With PET-MAD-S 1.6 (machine-learned potential), we obtain for Cs2K2CdP2 (R-3m) a lowest optical-branch frequency at the BZ center (negative for an imaginary mode) of 39.65 1/cm, an average κL at room temperature of 0.712 W m-1 K-1, a 300 K lattice thermal conductivity (LTC) transverse to the c axis of 0.777 W m-1 K-1, a phonon thermal conductivity along the c-axis at room temperature of 0.581 W m-1 K-1 and a lattice thermal conductivity (κxx + κyy + κzz)/3 at room temperature with one isotope per element of 0.713 W m-1 K-1.
With HSE06, we obtain for Sn2Mg2Se3Te (Cm) (-2% equibiaxial strain in (100)) a theoretical minimum direct energy gap of 1.071 eV.
Calculations on PdNiRh4La2B2 (I4/mmm) (+3% [001] uniaxial strain) with PBEsol yield an electronic DOS in a window of about ±0.2 eV centered on the Fermi energy of 0.200 states/eV per atom, a ΔE vs. the undeformed cell of 9.071 meV atom⁻¹ and a σ (uniaxial, tension positive) of 6.369 GPa.
With HSE06, we obtain for La2AsSe (P4/mmm) (remark: doubtful: it includes the strain energy of another functional's geometry) a formation enthalpy of -2.07 eV/atom.
Calculations on PdRh2Zr (P4/mmm) with r²SCAN yield a ρ_calc of 10.86 g/cm3, an average distance from each atom to its closest neighbor of 2.780 Å, a unit-cell parameter a of 3.993 Å, a unit-cell edge length c of 3.868 Å and a mean distance between the zirconium site and the 12 closest atoms of 2.794 Å.
With HSE06, we obtain for Ir2NbTaLa (I-4m2) an elastic tensor component C33 of 203.6 GPa, an elastic tensor component C44 of 52.40 GPa, a Hill-averaged Poisson ratio of 0.334, a polycrystalline longitudinal elastic wave velocity vl of 4.396 km/s, an aggregate shear-wave velocity VS of 2.193 km/s and an elastic Debye temperature θD of 265.3 K.
With HSE06, we obtain for Ba4PoTe3 (Pm-3m) (+1.6% biaxial strain in the (001) plane) a theoretical minimum direct energy gap of 2.277 eV.
With HSE06, we obtain for Bi2Pt2Pd (R-3m) (+2% equibiaxial strain in (0001)) a lowest optical-branch frequency at the BZ center (negative for an imaginary mode) of 66.20 1/cm.
Calculations on Au4K6BrCl (I4/mmm) with PBEsol yield a formation enthalpy of -0.69 eV/atom.
With PBEsol, we obtain for GaTlAg2O4 (P-3m1) an electronic DOS in a window of about ±0.2 eV centered on the Fermi energy of 0.219 states/eV per atom, a modulus of rigidity (Hill average) of 26.17 GPa, an aggregate Young's modulus Y (VRH) of 73.34 GPa, an elastic tensor component C11 of 151.8 GPa, an elastic tensor component C12 of 82.67 GPa and an elastic tensor component C13 of 91.86 GPa.
Calculations on BiSCl (P3m1) (with the lattice vectors of BiSBr) with rVV10 (remark: without LO-TO splitting) yield a highest Γ-point phonon frequency of 244 1/cm.
With PBEsol+DMFT, we obtain for VWS3Se (P3m1) (+0.5% equibiaxial strain in (0001)) a largest persistent d-electron local moment in the paramagnet of 0.524 μB, a largest instantaneous d-shell magnetic moment of 1.825 μB and a m*/m_band of 1.506.
With GFN1-xTB (tight binding), we obtain for Rh7Pt (Fm-3m) a modulus of rigidity (Hill average) of 68.38 GPa, an aggregate Young's modulus Y (VRH) of 182.3 GPa, an elastic tensor component C11 of 270.9 GPa, an elastic tensor component C12 of 136.8 GPa, an elastic tensor component C44 of 69.29 GPa and a Hill-averaged Poisson ratio of 0.333.
With LDA, we obtain for Ga2Ag2SSe3 (C2) (+1.6% equibiaxial strain in (001)) an atomic volume of 22.8 Å³/atom.
With r²SCAN0, we obtain for WNb2HfO10 (P4mm) a theoretical electronic band gap of 4.06 eV.
With HSE06+D3, we obtain for Be2Br3I (Cm) a mean distance between the bromine site and the 2 closest atoms of 2.183 Å.
Calculations on Mg4STe3 (R3m) with PET-OMAD-S (machine-learned potential) yield an elastic tensor component C44 of 10.01 GPa, a Hill-averaged Poisson ratio of 0.358, a polycrystalline longitudinal elastic wave velocity vl of 3.923 km/s, an aggregate shear-wave velocity VS of 1.847 km/s and an elastic Debye temperature θD of 198.4 K.
Calculations on ZnLiRbO2 (I-4m2) with r²SCAN+D3(BJ)-ATM yield an atomic volume of 13.8 Å³/atom.
Calculations on GaYLaSi (Amm2) with PBEsol (remark: without LO-TO splitting) yield a highest Γ-point phonon frequency of 285 1/cm.
With r²SCAN+D3(BJ)-ATM, we obtain for Ir2SbAsSe2 (P2_1) (-2.25% [001] uniaxial strain) a theoretical minimum direct energy gap of 1.657 eV.
With HSE06, we obtain for AuPd2Hf (Fmmm) an electronic DOS in a window of about ±0.4 eV centered on the Fermi energy of 0.251 states/eV per atom.
With HSE06, we obtain for AlAgAuY (F-43m) an electronic DOS in a window of about ±0.2 eV centered on the Fermi energy of 0.310 states/eV per atom and a ⟨vF⟩ of 8.147 10⁵ m/s.
Calculations on SnGeSi (P3m1) (-1% equibiaxial strain in (0001)) with SevenNet-l3i5 (machine-learned potential) yield a lowest optical-branch frequency at the BZ center (negative for an imaginary mode) of 45.71 1/cm.
Calculations on In2ScYN4 (C2/m) (+2.4% equibiaxial strain in (001)) with DD-PBE0 yield a theoretical minimum direct energy gap of 2.664 eV.